First-principles data

crystal	symmetry	case	theory	result
ordered MgPtGe0.5Si0.5	No. 11	(101) surface	RPBE	E_ad of H using RPBE -0.06 eV; adsorption energy of CH3 calculated with the RPBE functional 0.91 eV; difference in adsorption energy (H minus CH3) calculated with the RPBE functional -0.97 eV
ScPt3B	No. 35	(001) surface	RPBE	E_ad of H using RPBE -0.19 eV; adsorption energy of CH3 calculated with the RPBE functional 0.91 eV; difference in adsorption energy (H minus CH3) calculated with the RPBE functional -1.10 eV
Ni11Bi3As10	No. 166	(0001) surface	RPBE	E_ad of H using RPBE 0.57 eV
Chevrel-phase CuMo3S4	No. 2	(001) surface	RPBE	E_ad of H using RPBE 0.36 eV; E_ad of S using RPBE 0.46 eV; RPBE adsorption energy difference E_ads(H) − E_ads(S) -0.10 eV
NbGa2	No. 141	(116) surface	RPBE	E_ad of H using RPBE -0.23 eV; E_ad of N using RPBE -0.71 eV; RPBE adsorption energy difference E_ads(H) − E_ads(N) 0.48 eV
Mg4RhPt	No. 123	(001) surface	RPBE	E_ad of H using RPBE -0.19 eV; adsorption energy of CO calculated with the RPBE functional -0.53 eV; difference in adsorption energy (H minus CO) calculated with the RPBE functional 0.34 eV
full-Heusler Co2FeGe	-	(210) surface	RPBE	E_ad of H using RPBE -0.69 eV; E_ad of N using RPBE -0.60 eV; RPBE adsorption energy difference E_ads(H) − E_ads(N) -0.09 eV
SmRhSb	No. 62	(101) surface	RPBE	E_ad of H using RPBE -0.43 eV; adsorption energy of CH3 calculated with the RPBE functional 0.68 eV; difference in adsorption energy (H minus CH3) calculated with the RPBE functional -1.11 eV
ZrCu2Si2	No. 139	(112) surface	RPBE	E_ad of H using RPBE -0.35 eV
inverse Heusler Fe2CoGe	-	(110) surface	RPBE	E_ad of H using RPBE -0.63 eV; E_ad of N using RPBE -0.51 eV; RPBE adsorption energy difference E_ads(H) − E_ads(N) -0.12 eV
Pd5TlP	No. 123	(001) surface	RPBE	E_ad of H using RPBE -0.23 eV; E_ad of S using RPBE -0.53 eV; RPBE adsorption energy difference E_ads(H) − E_ads(S) 0.30 eV
La3Au4Ge4	No. 71	(114) surface	RPBE	E_ad of H using RPBE -0.14 eV
BaRh2	P63/mmc	(10-10) surface	RPBE	E_ad of H using RPBE -0.77 eV
AuCu3-type USn3	-	(111) surface	RPBE	E_ad of H using RPBE 0.46 eV; adsorption energy of CO calculated with the RPBE functional -0.80 eV; difference in adsorption energy (H minus CO) calculated with the RPBE functional 1.26 eV
TaPt5Si	No. 123	(112) surface	RPBE	E_ad of H using RPBE -0.32 eV; adsorption energy of CO calculated with the RPBE functional -1.14 eV; difference in adsorption energy (H minus CO) calculated with the RPBE functional 0.82 eV
PaAu2In	No. 225	(110) surface	RPBE	E_ad of H using RPBE -0.11 eV
TaCo2Ni	No. 166	(0001) surface	RPBE	E_ad of H using RPBE -0.63 eV; E_ad of N using RPBE -0.72 eV; RPBE adsorption energy difference E_ads(H) − E_ads(N) 0.08 eV
ZrGeSi	No. 63	(010) surface	RPBE	E_ad of H using RPBE 0.30 eV; E_ad of N using RPBE 0.03 eV; RPBE adsorption energy difference E_ads(H) − E_ads(N) 0.28 eV
CoCuGa	No. 10	(001) surface	RPBE	E_ad of H using RPBE -0.33 eV